Computed values

KIrTe₂ in P3̄m1, #164 by HLE17 → electron effective mass 0.35 m_e
ordered KNaS₀.₅Se₀.₅ in P4mm, #99 by PET-OMat-S (machine-learned potential) → compression modulus 21 GPa
TaRuCo in P6₃/mmc, #194, at 6 GPa by GGA-PBEsol → density of states within about 0.2 eV of the Fermi energy 0.648 states/eV per atom
Mn₂CoGe in F4̄3m, #216, biaxially strained by -3% in the (001) plane, cell otherwise fixed by LDA → density of states within about 0.2 eV of the Fermi energy 0.855 states/eV per atom, average band velocity magnitude at EF 1.394 10⁵ m/s, spin polarization near the Fermi level 78.13 %, largest local magnetic moment (spin contribution) 2.245 Bohr magnetons, E_strain 34.85 meV/atom, mean in-plane stress σ∥ (positive = tensile) -18.31 GPa
ordered Pb₂BeS₁.₅Se₁.₅ in C2/m, #12 by HSE → electron effective mass 0.25 m_e
KGeNO in Pmmn by GGA-PBEsol (remark: without LO-TO splitting) → highest Γ-point phonon frequency 672 cm-1
SrCo2Ga2 in I4/mmm by HSE → lowest q = 0 optical phonon frequency ν_opt (minus sign if imaginary) 114.1 cm-1
BaPtSn2 in R-3m by GGA-PBEsol → density of states within about 0.2 eV of the Fermi energy 0.380 states/eV per atom, average band velocity magnitude at EF 6.703 10⁵ m/s, G_VRH 28.69 GPa, VRH Young's modulus 74.41 GPa, single-crystal elastic constant C11 130.6 GPa, single-crystal elastic constant C12 52.76 GPa
RbNaSc2S4 in P-6m2 by PET-OMAD-S (machine-learned potential) → compression modulus 52 GPa
CeZrPd₂Sb₂ in C2/m, #12, under uniaxial strain of +3% in the [112̄0] direction, other dimensions fixed by HSE → calculated band gap 0.00 eV
BeCd3Te4 in I-42m by r²SCAN → calculated Eg^dir 1.651 eV
CsCl-type MgO by DD-r2SCANH → calculated band gap 5.90 eV [measured: MgO (rocksalt, Fm-3m): band gap 7.5 eV (direct)]
B82-Zr₂Al by SCAN+rVV10 → average volume per atom 20.4 Å^3/atom
Zn₆HgS₆Se in R3m, #160 by r2SCAN+rVV10 → reciprocal of the direction-averaged inverse hole effective mass 0.539 m_e
TaNb₂W₃ in Amm2, #38 by LDA (remark: doubtful: it includes the strain energy of another functional's geometry) → formation enthalpy -0.06 eV atom⁻¹
ScGe₂SbSe₂S₃ in Cm, #8 by r2SCAN+rVV10 (remark: doubtful) → reciprocal of the direction-averaged inverse hole effective mass 0.211 m_e